{"formula": "Bi", "case": "thin film exposing the (0001) face, about 8 Å thick, with Sn for the outermost Bi", "xc": "PBE+D3(BJ)+SOC", "density of states within about 0.2 eV of the Fermi level [states/eV per atom]": 0.714}
{"formula": "(100) NbYO4 surface", "sg": "P21", "case": "10.2 Å film", "xc": "DFT-PBE", "remark": "doubtful: it includes the strain energy of another functional's geometry", "surface energy [J/m²]": 0.9}
{"formula": "ZrTaC2", "sg": "R-3m", "case": "(11-20) surface, 8.0 Å film", "xc": "DFT-PBEsol", "surface energy [J/m²]": 3.5}
{"formula": "BaCa2NBi", "sg": "P4/mmm", "xc": "DFT-PBEsol", "density [g/cm³]": 5.459, "mean distance to the nearest neighbour [Å]": 2.734, "lattice constant a [Å]": 4.960, "lattice constant c [Å]": 5.446, "mean distance from Ba to its 2 nearest neighbours [Å]": 2.723, "mean distance from Ca to its 2 nearest neighbours [Å]": 2.480}